- FeAu(CN)<sub>3</sub> (No. 11): r2SCAN crystallographic density D<sub>x</sub> 4.37 g/cm³, ΔE vs. competing phases 455 meV/atom, cohesion energy 5.25 eV per atom
- Cs<sub>2</sub>AgMnCl<sub>6</sub> (No. 225): r²SCAN+U+rVV10 crystallographic density D<sub>x</sub> 4.05 g/cm³, ΔE vs. competing phases -2 meV/atom, DOS(E<sub>F</sub>) 0.12 per eV per atom
- CaCu<sub>3</sub>Si<sub>4</sub>O<sub>12</sub> (No. 204): r2SCAN crystallographic density D<sub>x</sub> 5.32 g/cm³, ΔE vs. competing phases 177 meV/atom, cohesion energy 5.56 eV per atom
- Hg<sub>3</sub>Se<sub>2</sub>Cl<sub>2</sub> (No. 199): r²SCAN+rVV10 crystallographic density D<sub>x</sub> 7.42 g/cm³, ΔE vs. competing phases -61 meV/atom, cohesion energy 2.05 eV per atom [experiment: density 7.65 g/cm³ (cubic, X-ray density)]
- V<sub>3</sub>CAs (No. 63): PBE crystallographic density D<sub>x</sub> 6.55 g/cm³, ΔE vs. competing phases 1 meV/atom, cohesion energy 5.92 eV per atom, DOS(E<sub>F</sub>) 0.78 per eV per atom
- K<sub>5</sub>Co<sub>2</sub>S<sub>6</sub> (No. 12): r2SCAN crystallographic density D<sub>x</sub> 2.23 g/cm³, ΔE vs. competing phases 36 meV/atom, cohesion energy 3.39 eV per atom
- layered perovskite Sr<sub>2</sub>RuO<sub>4</sub> (No. 139): PBE crystallographic density D<sub>x</sub> 5.83 g/cm³, ΔE vs. competing phases -6 meV/atom, cohesion energy 5.30 eV per atom, DOS(E<sub>F</sub>) 0.47 per eV per atom [experiment: density 5.911 g/cm³ (K2NiF4 type)]
- KFeSiO4 (F-43m): r²SCAN+U+rVV10 crystallographic density D<sub>x</sub> 2.44 g/cm³
- BaZn(BF<sub>4</sub>)F<sub>3</sub> (No. 4): r²SCAN+rVV10 crystallographic density D<sub>x</sub> 4.57 g/cm³, ΔE vs. competing phases 61 meV/atom, cohesion energy 4.96 eV per atom
- BaTc<sub>4</sub>Sb<sub>12</sub> (No. 204): r2SCAN crystallographic density D<sub>x</sub> 7.67 g/cm³, cohesion energy 3.55 eV per atom, DOS(E<sub>F</sub>) 0.72 per eV per atom
- TiNbSi (No. 139): r2SCAN crystallographic density D<sub>x</sub> 5.92 g/cm³, ΔE vs. competing phases 66 meV/atom, cohesion energy 5.92 eV per atom, DOS(E<sub>F</sub>) 0.59 per eV per atom
- RbNpF<sub>6</sub> (No. 225): r2SCAN crystallographic density D<sub>x</sub> 3.13 g/cm³, ΔE vs. competing phases 24 meV/atom, cohesion energy 4.81 eV per atom
- BaMnCuSb<sub>2</sub> (No. 119): PBE crystallographic density D<sub>x</sub> 6.36 g/cm³, ΔE vs. competing phases 61 meV/atom, cohesion energy 3.34 eV per atom, DOS(E<sub>F</sub>) 0.28 per eV per atom
- K<sub>2</sub>Mn<sub>2</sub>FeS<sub>4</sub> (No. 21): PBE crystallographic density D<sub>x</sub> 3.12 g/cm³, ΔE vs. competing phases 18 meV/atom, cohesion energy 3.83 eV per atom
- spinel MnTi<sub>2</sub>O<sub>4</sub>: PBE crystallographic density D<sub>x</sub> 4.52 g/cm³, ΔE vs. competing phases 162 meV/atom, cohesion energy 6.31 eV per atom, DOS(E<sub>F</sub>) 0.46 per eV per atom [experiment: density 4.37 g/cm³ (spinel, pycnometry)]
- TlPtO<sub>3</sub> (No. 12): rev-vdW-DF2 crystallographic density D<sub>x</sub> 8.51 g/cm³, ΔE vs. competing phases 142 meV/atom
- Lu3InSe6 (P21/m): r²SCAN+rVV10 crystallographic density D<sub>x</sub> 7.63 g/cm³, ΔE vs. competing phases 41 meV/atom, cohesion energy 4.96 eV per atom
- Y<sub>3</sub>Co<sub>8</sub>Sn<sub>4</sub> (No. 186): r2SCAN crystallographic density D<sub>x</sub> 7.86 g/cm³, ΔE vs. competing phases 83 meV/atom, cohesion energy 4.49 eV per atom, DOS(E<sub>F</sub>) 0.56 per eV per atom
- CoNiBe<sub>2</sub> (No. 225): r2SCAN crystallographic density D<sub>x</sub> 6.60 g/cm³, ΔE vs. competing phases -11 meV/atom, cohesion energy 4.60 eV per atom, DOS(E<sub>F</sub>) 0.33 per eV per atom
- Na2AgNbO2 (P-6m2): r2SCAN crystallographic density D<sub>x</sub> 5.54 g/cm³, ΔE vs. competing phases 77 meV/atom, cohesion energy 4.44 eV per atom, DOS(E<sub>F</sub>) 0.10 per eV per atom
- Y2AlCrO6 (P21/c): r²SCAN+U crystallographic density D<sub>x</sub> 5.53 g/cm³, ΔE vs. competing phases 3 meV/atom
- TiV<sub>2</sub>MoC<sub>4</sub> (No. 156): r2SCAN crystallographic density D<sub>x</sub> 6.42 g/cm³, ΔE vs. competing phases 59 meV/atom, cohesion energy 6.79 eV per atom, DOS(E<sub>F</sub>) 0.37 per eV per atom
- NaMnPO4·3H2O (P3): r2SCAN crystallographic density D<sub>x</sub> 2.77 g/cm³, ΔE vs. competing phases 42 meV/atom, cohesion energy 4.19 eV per atom
- Co<sub>3</sub>CrO<sub>4</sub>(OH)<sub>4</sub> (No. 2): r²SCAN+rVV10 crystallographic density D<sub>x</sub> 5.48 g/cm³, ΔE vs. competing phases 76 meV/atom, cohesion energy 4.56 eV per atom
- Li<sub>2</sub>AlTaO<sub>5</sub> (No. 129): r²SCAN+D4 crystallographic density D<sub>x</sub> 5.18 g/cm³, ΔE vs. competing phases 54 meV/atom
- Cs5AuSn4 (Cm): r2SCAN crystallographic density D<sub>x</sub> 4.11 g/cm³, ΔE vs. competing phases 42 meV/atom, cohesion energy 2.35 eV per atom
- LiBH<sub>4</sub> (No. 36): r2SCAN crystallographic density D<sub>x</sub> 0.71 g/cm³, ΔE vs. competing phases 20 meV/atom, cohesion energy 3.21 eV per atom [experiment: LiBH4 (phase not stated): density 0.66 g/cm³ (298 K, orthorhombic)]
- lithium aluminum titanium oxide (Li3AlTiO5) (Pna21, orthorhombic): r2SCAN crystallographic density D<sub>x</sub> 2.75 g/cm³, ΔE vs. competing phases 47 meV/atom, cohesion energy 5.58 eV per atom
- Li<sub>2</sub>Mn<sub>3</sub>O<sub>4</sub> (No. 81): r2SCAN crystallographic density D<sub>x</sub> 3.96 g/cm³, ΔE vs. competing phases 107 meV/atom, cohesion energy 4.53 eV per atom
- Mn<sub>5</sub>Cl<sub>8</sub> (No. 166): r²SCAN+U+rVV10 crystallographic density D<sub>x</sub> 3.14 g/cm³, ΔE vs. competing phases 105 meV/atom, DOS(E<sub>F</sub>) 0.01 per eV per atom
- LiCrTaO<sub>4</sub> (No. 74): r2SCAN crystallographic density D<sub>x</sub> 6.12 g/cm³, ΔE vs. competing phases 161 meV/atom, cohesion energy 6.01 eV per atom
- LiLuW<sub>2</sub>O<sub>8</sub> (No. 13): r2SCAN crystallographic density D<sub>x</sub> 7.89 g/cm³, ΔE vs. competing phases -25 meV/atom, cohesion energy 6.45 eV per atom